Simulation summary

r2SCAN ΔSCF on r2SCAN+rVV10 geometries gives a Ta atom (in F5Ta; bonded to 5 F, and to Cl of the surface) of reacted TaF5 (turned into ClF5Ta (with Cl from the slab, on Si)) on silicon (100) surface in the 2×1 reconstruction with one chlorine atom bonded to each dimer atom (coverage 0.85 per nm²) (remark: not checked against measurements; other products may be lower; less sure for a transition metal in a compound) an initial-state term of ΔE_B(Ta 4f7/2) relative to Ta attached to 5 F in TaF₅ gas of -0.43 eV.